First-principles data

According to a search for hops corrected in HSE06 (with a learned potential, which alone relaxed some or all structures), MgZr2O5 in Cmcm (ion: Cu, by: interstitial, directions: 1) has a HSE06 migration barrier of interstitial Cu along the lowest-energy path of 1.124 eV.
According to a search for hops corrected in HSE06 (with a learned potential, which alone relaxed some or all structures), CaCoGe2O6 in C2/c has a HSE06 migration barrier of interstitial Cu along the lowest-energy path of 0.487 eV.
According to HSE06 (on a learned potential's structures, which DFT didn't relax again where its forces were small, with any size correction from that potential's own relaxations, and in HSE06's lattice), Ba3CoO5 in I4/mcm (remark: here with no correction for the supercell's size) has a HSE06 migration barrier of interstitial Cu along the lowest-energy path of 0.64 eV.
According to HSE06 (on a learned potential's structures, which DFT didn't relax again where its forces were small, with any size correction from that potential's own relaxations, and in HSE06's lattice), La2MgZrO6 in P21/c (ion: Cu, by: interstitial, directions: 1) has a HSE06 migration barrier of interstitial Cu along the lowest-energy path of 0.589 eV.
According to a search for hops corrected in HSE06 (with a learned potential, which alone relaxed some or all structures), Ca3In2Ge3O12 garnet has a HSE06 migration barrier of interstitial Cu along the lowest-energy path of 0.692 eV.
According to HSE06 (on a learned potential's structures, which DFT didn't relax again where its forces were small, with any size correction from that potential's own relaxations, and in HSE06's lattice), MgGa2GeN4 in Pmn21 (ion: Cu, by: interstitial, directions: 1) has a HSE06 migration barrier of interstitial Cu along the lowest-energy path of 0.291 eV.
At the a search for hops corrected in HSE06 (with a learned potential, which alone relaxed some or all structures) level, Bi3VO7 in P-1 (ion: Cu, by: interstitial, directions: 1) shows a HSE06 migration barrier of interstitial Cu along the lowest-energy path of 0.508 eV.
According to HSE06 (on a learned potential's structures, which DFT didn't relax again where its forces were small, with any size correction from that potential's own relaxations, and in HSE06's lattice), Ba2HfO4 in I4/mmm (remark: here with no correction for the supercell's size) has a HSE06 migration barrier of interstitial Cu along the lowest-energy path of 0.626 eV.
According to HSE06 (on a learned potential's structures, which DFT didn't relax again where its forces were small, with any size correction from that potential's own relaxations, and in HSEsol's lattice), CaHgO2 in R-3m (ion: Cu, by: interstitial, directions: 1) has a HSE06 migration barrier of interstitial Cu along the lowest-energy path of 0.935 eV.
At the a search for hops corrected in HSE06 (with a learned potential, which alone relaxed some or all structures) level, double perovskite Ba2MgMoO6 (ion: Cu, by: interstitial, directions: 1) (remark: here with no correction for the supercell's size) shows a HSE06 migration barrier of interstitial Cu along the lowest-energy path of 0.315 eV.
According to HSE06 (on a learned potential's structures, which DFT didn't relax again where its forces were small, with any size correction from that potential's own relaxations, and in HSE06's lattice), ScSbO4 in C2/c has a HSE06 migration barrier of interstitial Cu along the lowest-energy path of 1.25 eV.
According to a search for hops corrected in HSE06 (with a learned potential, which alone relaxed some or all structures), two-layer pseudowollastonite (CaSiO3) (ion: Cu, by: interstitial, directions: 1) has a HSE06 migration barrier of interstitial Cu along the lowest-energy path of 0.8 eV.
According to a search for hops corrected in HSE06 (with a learned potential, which alone relaxed some or all structures), pyrochlore Y2Hf2O7 (remark: here with no correction for the supercell's size) has a HSE06 migration barrier of interstitial Cu along the lowest-energy path of 1.196 eV.
At the HSE06 (on a learned potential's structures, which DFT didn't relax again where its forces were small, with any size correction from that potential's own relaxations, and in HSE06's lattice) level, ZnHfO3 in R-3c shows a HSE06 migration barrier of interstitial Cu along the lowest-energy path of 0.225 eV.
According to a search for hops corrected in HSE06 (with a learned potential, which alone relaxed some or all structures), MgZrO3 in R3c (ion: Cu, by: interstitial, directions: 1) has a HSE06 migration barrier of interstitial Cu along the lowest-energy path of 1.46 eV.
According to HSE06 (on a learned potential's structures, which DFT didn't relax again where its forces were small, with any size correction from that potential's own relaxations, and in HSE06's lattice), Ruddlesden-Popper Sr2TiO4 (remark: here with no correction for the supercell's size) has a HSE06 migration barrier of interstitial Cu along the lowest-energy path of 0.507 eV.
At the HSE06 (on a learned potential's structures, which DFT didn't relax again where its forces were small, with any size correction from that potential's own relaxations, and in HSE06's lattice) level, GeSiO4 in I-4 shows a HSE06 migration barrier of interstitial Cu along the lowest-energy path of 0.193 eV.
At the HSE06 (on a learned potential's structures, which DFT didn't relax again where its forces were small, with any size correction from that potential's own relaxations, and in HSE06's lattice) level, BiAsO4 in I41/a shows a HSE06 migration barrier of interstitial Cu along the lowest-energy path of 0.918 eV.
According to HSE06 (on a learned potential's structures, which DFT didn't relax again where its forces were small, with any size correction from that potential's own relaxations, and in HSE06's lattice), LuVO4 in Cmcm (ion: Cu, by: interstitial, directions: 1) has a HSE06 migration barrier of interstitial Cu along the lowest-energy path of 1.022 eV.
At the a search for hops corrected in HSE06 (with a learned potential, which alone relaxed some or all structures) level, Lu2Mn2O7 in Fd-3m shows a HSE06 migration barrier of interstitial Cu along the lowest-energy path of 1.974 eV.
At the HSE06 (on a learned potential's structures, which DFT didn't relax again where its forces were small, with any size correction from that potential's own relaxations, and in HSE06's lattice) level, CaY2O4 in Fd-3m shows a HSE06 migration barrier of interstitial Cu along the lowest-energy path of 0.572 eV.
According to a search for hops corrected in HSE06 (with a learned potential, which alone relaxed some or all structures), FeAlTiO5 in Cmc21 has a HSE06 migration barrier of interstitial Cu along the lowest-energy path of 0.914 eV.
At the HSE06 (on a learned potential's structures, which DFT didn't relax again where its forces were small, with any size correction from that potential's own relaxations, and in HSE06's lattice) level, tetragonal zircon BiVO4 in I41/amd shows a HSE06 migration barrier of interstitial Cu along the lowest-energy path of 0.036 eV.
At the HSE06 (on a learned potential's structures, which DFT didn't relax again where its forces were small, with any size correction from that potential's own relaxations, and in HSE06's lattice) level, Zn2HfO4 in C2/m shows a HSE06 migration barrier of interstitial Cu along the lowest-energy path of 0.163 eV.
According to a search for hops corrected in HSE06 (with a learned potential, which alone relaxed some or all structures), orthorhombic CaHfO3 (ion: Cu, by: interstitial, directions: 1) has a HSE06 migration barrier of interstitial Cu along the lowest-energy path of 0.511 eV.
At the HSE06 (on a learned potential's structures, which DFT didn't relax again where its forces were small, with any size correction from that potential's own relaxations, and in HSE06's lattice) level, orthorhombic Ba2SiO4 in Pnma shows a HSE06 migration barrier of interstitial Cu along the lowest-energy path of 0.806 eV.
According to a search for hops corrected in HSE06 (with a learned potential, which alone relaxed some or all structures), MnWO4 in P2/c has a HSE06 migration barrier of interstitial Cu along the lowest-energy path of 0.212 eV.
At the a search for hops corrected in HSE06 (with a learned potential, which alone relaxed some or all structures) level, YWO4 in Cmmm (remark: here with no correction for the supercell's size) shows a HSE06 migration barrier of interstitial Cu along the lowest-energy path of 0.264 eV.
At the HSE06 (on a learned potential's structures, which DFT didn't relax again where its forces were small, with any size correction from that potential's own relaxations, and in HSE06's lattice) level, Mg2GeO4 in Pnma (ion: Cu, by: interstitial, directions: 1) shows a HSE06 migration barrier of interstitial Cu along the lowest-energy path of 1.103 eV.
At the HSE06 (on a learned potential's structures, which DFT didn't relax again where its forces were small, with any size correction from that potential's own relaxations, and in HSE06's lattice) level, BaTa4O6 in P4/mmm shows a HSE06 migration barrier of interstitial Cu along the lowest-energy path of 1.445 eV.
According to HSE06 (on a learned potential's structures, which DFT didn't relax again where its forces were small, with any size correction from that potential's own relaxations, and in HSE06's lattice), Al2VO5 in Cmcm has a HSE06 migration barrier of interstitial Cu along the lowest-energy path of 1.232 eV.
According to a search for hops corrected in HSE06 (with a learned potential, which alone relaxed some or all structures), CaGdAlO4 in I4mm has a HSE06 migration barrier of interstitial Cu along the lowest-energy path of 0.758 eV.